Simulation summary

## initially bare Si(111), with adatoms and rest atoms (2×2), after adsorbing 3.9 I per nm², 1.53 nm² cell
r2SCAN+rVV10 results
remark: a rebuilt layer, which a real surface needn't reach; this method missed its lab check on level shifts
valence band maximum of the slab's upper half relative to vacuum: -5.43 eV
lowest empty level of the top half of the slab, measured from vacuum: -4.24 eV

## ZnF₂(110) slab with one more ZnF₂ unit, reaction Zn(PMe3)2* + 2 F* → ZnF2(PMe3)2(g) at the added Zn atom (originally bonded to 5 F), lateral cell area of 1.65 nm²
RPBE//r2SCAN+rVV10 results
remark: not checked against measurements; a state may be metastable
etch product desorption energy: 1.50 eV

## sapphire (Al₂O₃), Rh-on-Al substitution (Rh_Al), q = -3, S = 1/2, approximately C1 symmetry
PBEsol on HSE06 geometries results
remark: this charge is never the stable one
N↑ − N↓ summed over all Al atoms: 0.01 electrons
N↑ − N↓ summed over all O atoms: 0.21 electrons
N↑ − N↓ summed over all Rh atoms: 0.78 electrons

## O-covered Ir(111) (0.25 ML, fcc sites, 2×2), O atom (in Cl3MoO; bonded to Mo, and to Ir of the surface) of reacted MoOCl4 (split into Cl3MoO (on Ir and O) and Cl (on Ir)), θ = 0.98 nm⁻²
r2SCAN+rVV10 results
remark: other products may be lower
bonded O–Mo distance: 1.76 Å
length of the O-Ir bond to the substrate: 2.06 Å
height along the surface normal, measured from the adsorbate-free slab's topmost heavy atom: 0.8 Å

## amorphous SiO₂ surface carrying 4.1 × 10¹⁴ OH/cm², band of the rock of SiH3 bonded to O (2 modes per cell) at the reacting site after the step O-H* + SiH3(NiPr2) → O-SiH3* + HNiPr2, lateral cell size 1.5 nm²
GGA-PBEsol results
remark: not checked against measurements; one small patch, and a learned potential made the glass; the product may have lower forms; less sure, as it couples to atoms that were held
integrated IR absorption intensity per cell, polarised along the surface normal: 26 km/mol

## elementary step CH₂* → CH* + H* at the Si/Ti-terminated (0001) surface of Ti₅Si₃
harmonic transition-state theory on rev-vdW-DF2 results
remark: this method missed its lab check on barriers; the program warned about an electronic state
log10 of the forward rate coefficient in s⁻¹ at 200 °C: 7.9
log10 of the forward rate coefficient in s⁻¹ at 300 °C: 8.8
log10 of the forward rate coefficient in s⁻¹ at 400 °C: 9.3
log10(k_rev/s⁻¹) at 300 °C, per site at unit coverages: -0.3

## Pt (space group Fm3̄m), Re substituting for Pt at the (111) coherent twin boundary
RPBE on r2SCAN geometries results
remark: not checked against measurements; the reference site may not be converged
E_seg at the site nearest the fault plane, negative for binding: -0.059 eV

## bare tetragonal SrTiO3(001), TiO2-ended, ordered monolayer of the alcohol C8H18O (R-OH → RO* + H*, R = octyl, H* on a surface anion), 3.3 × 10¹⁴ molecules/cm², 1 per cell
BEEF-vdW on rev-vdW-DF2 geometries results
remark: this kind of calculation missed its lab check; such changes were mostly too negative
coating-induced work function change Δφ from the vacuum level shift under flat-band conditions: -0.62 eV

## baddeleyite (ZrO₂), As-on-O substitution (As_O), mean over crystal directions, 1×10²⁰ cm⁻³ defects of net charge +5, arsenic displaced on relaxation to a quasi-interstitial position by the empty threefold oxygen site, scattering by free electrons and holes omitted
PBEsol (partly with r2SCAN force constants) + T-matrix and Boltzmann transport results
remark: the same calculation in r2SCAN missed its lab check on dopants that give free carriers; the defect's scattering is probably a little low; the host's anharmonic force constants fit less well than usual
lattice thermal conductivity κ_L at 200 K: 9.16 W/(m·K)
lattice thermal conductivity κ_L at 400 K: 5.72 W/(m·K)
lattice thermal conductivity κ_L at 600 K: 4.37 W/(m·K)

## MoS₂, primary Mo recoil, 2H form, struck atom bound to 6 sulfur atoms, supercell of 150 atoms at 0 K on the r2SCAN+rVV10 lattice, initial momentum approx. 3° off [1̄010] and 38° off the direction toward a bonded neighbour, its line passing 1.5 Å from the S site 1.9 Å further on
r2SCAN molecular dynamics results
largest single-atom E_kin excluding the struck atom, following a recoil of 35.7 eV: 7.0 eV
largest single-atom E_kin excluding the struck atom, following a recoil of 39.1 eV: 7.6 eV
largest single-atom E_kin excluding the struck atom, following a recoil of 42.8 eV: 8.2 eV
largest single-atom E_kin excluding the struck atom, following a recoil of 46.9 eV: 8.9 eV
largest single-atom E_kin excluding the struck atom, following a recoil of 51.4 eV: 9.5 eV

## HfZrO4 (space group Pc), Al on Hf's site next to W on Hf's site, polar orthorhombic phase, Hf and Zr in alternate (001) planes, charge -2, spin 3/2, about C1 symmetry, nucleus: Al with 6 O at 1.87 to 2.12 Å, part of the defect, 3.71 Å from the atom with the most spin
HSE results
remark: the isotropic part lacks core polarization
a_iso(²⁷Al): 1.62 MHz
²⁷Al anisotropic hyperfine constant b (A∥ = a + 2b): 0.45 MHz

## a-In–Ga–Zn–O with cation ratio In:Ga:Zn = 3:2:1, O atom (bonded to 3 In and 1 Zn; 3.38 Å from the defect) at an O vacancy (charge 0; the missing O was bonded to 1 In, 1 Ga and 2 Zn; nearest metals In at 1.7 Å, Zn at 1.9 Å, Zn at 2.2 Å, Ga at 2.6 Å and In at 3.6 Å)
LAK on r2SCAN geometries results
remark: such values missed their lab check; a learned potential made the glass; includes a lasting rearrangement of the glass
¹⁷O quadrupole coupling constant (C_Q): -2.55 MHz

## SiH₃-SiH₃ as a silicon cluster model, Si-Si bond oxidized by H₂O₂(aq), with 4 more explicit water molecules and 1 mol dm⁻³ etchant, oxidation in more than one step, not the most favourable route found
ωB97M-V/SMD//B3LYP-D4 results
remark: this method missed its lab check
Gibbs free energy barrier at 25 °C (largest rise from the reactants or any preceding minimum): 127.0 kJ/mol

## reaction Cu(hfac)2* → Cu(CF3C(O)CC(CF3)O)(hfac)* + H* on Al-terminated θ-CuAl2(001) precovered with 1.6 CH3CH(CH2)CH3 per nm², 1.83 nm² cell, hfac: hexafluoroacetylacetonate
harmonic transition-state theory on RPBE//rev-vdW-DF2 results
remark: the surface itself rearranges; an adsorbed state may be short-lived; it may split as it lands; the layer has a lower arrangement that the search missed; the layer rearranges into a lower form than its reference; may be too fast, as any rise to the separated fragments isn't counted
log10 of the forward rate coefficient in s⁻¹ at 200 °C: -9.6
log10 of the forward rate coefficient in s⁻¹ at 300 °C: -5.7
log10 of the forward rate coefficient in s⁻¹ at 400 °C: -2.9

## anatase-type TiO₂ containing 1 interstitial Li and 1 Ti-site Sc for every 16 formula units, lowest-energy config. found, stress = 0, s.g. Pmm2, ideal-anatase axes a ≤ b
LDA results
remark: the same calculation in PBEsol on the r2SCAN+rVV10 structure missed its lab check
electronic dielectric constant along a: 6.67
relative permittivity at optical frequencies for E ∥ b: 6.61
c-axis electronic dielectric constant: 6.06

## W segregant at the N-terminated Ir(111)/TiN(111) coincidence interface, Γ = 1/1.02 atoms/nm², 16:13 interface supercell, twisted by 13.9°, TiN lattice strained 0.8% and 0.8%
r²SCAN results
remark: not checked against measurements; an idealized interface, with no sites tried inside the TiN
segregation energy at the most stable site, relative to a substitutional site in bulk Ir (negative = favorable segregation): -0.50 eV